Ge5STe4(010) surface (space group Cm), t_film = 6.1 Å by r²SCAN → conduction band minimum below the vacuum level 4.3 eV
Sr2ZrTiO6(100) surface (space group I4/m), t_film = 11.2 Å by GGA-PBE → conduction band minimum below the vacuum level 2.8 eV
Cs2PdI6(100) surface (space group I4/mmm), t_film = 13.3 Å by r²SCAN → conduction band minimum below the vacuum level 5.4 eV
Si3Ge2Sn (space group P3m1), (11-20) surface, 8.1 Å film, hydrogen-capped by GGA-PBEsol → conduction band minimum below the vacuum level 3.4 eV
SnGe(10-10) surface (space group P63mc), 7.5 Å thick hydrogen-passivated film by PBE+D3 → conduction band minimum below the vacuum level 3.6 eV
Si (elemental silicon) (space group C2/m), (001) face, 20.4 Å thick hydrogen-passivated film by TPSS → conduction band minimum below the vacuum level 4.0 eV
orthorhombic zinc germanium dinitride(100) surface, t_film = 10.9 Å by LDA → conduction band minimum below the vacuum level 4.5 eV
LiAlF4 (lithium aluminum tetrafluoride) (space group P-43m), (110) face, t_film = 8.8 Å by HSE06@PBE → conduction band minimum below the vacuum level 2.6 eV
GeSi3H, two-dimensional crystal by HSE06@PBE → conduction band minimum below the vacuum level 3.6 eV
stishovite (silicon(IV) oxide) (space group P42/mnm), (100) face, t_film = 4.2 Å by RPBE → conduction band minimum below the vacuum level 4.1 eV [expt.: SiO2 (phase not stated): electron affinity 0.9 eV]
GeSSe, two-dimensional crystal by GGA-PBE (remark: doubtful) → conduction band minimum below the vacuum level 5.5 eV
xenotime yttrium(III) phosphate(110) surface, t_film = 12.2 Å by GGA-PBEsol → conduction band minimum below the vacuum level 2.5 eV
LiF (space group Fm-3m), (001) surface, 17.6 Å film by HSE06+D3(BJ) → conduction band minimum below the vacuum level 0.9 eV [expt.: LiF (Fm-3m): electron affinity 1 eV (nanostructure, 15 nm nanocrystalline film on Si(001), not epitaxial, (e)]
KBiS2 (space group R-3m), (11-20) surface, 6.2 Å film by HSE06@PBE → conduction band minimum below the vacuum level 3.2 eV
wurtzite mercury(II) telluride(10-10) surface, t_film = 16.0 Å by HSE03 → conduction band minimum below the vacuum level 4.5 eV [expt.: HgTe (F-43m): electron affinity 5.5 eV]
Al2O3 (aluminum(III) oxide), film with its surfaces parallel to the (0001) planes, ~9 Å thick by RPBE → conduction band minimum below the vacuum level 1.6 eV